Calculated properties

[r2SCAN molecular dynamics] GaSb(110) surface without adsorbates, recoil ejection of Ga from the surface, kick along the outward normal to the Ga atom, which has 3 Ga-Sb bonds to the surface and lies 0.77 Å below the highest atom, 1.58 nm² cell at 0 K, one trajectory after a recoil of 5.505 eV: restoring force F acting on the recoiling Ga atom at 121.84 fs = 0.88 eV/Å, restoring force F acting on the recoiling Ga atom at 143.61 fs = 0.82 eV/Å, restoring force F acting on the recoiling Ga atom at 173.87 fs = 0.41 eV/Å, restoring force F acting on the recoiling Ga atom at 208.25 fs = 0.23 eV/Å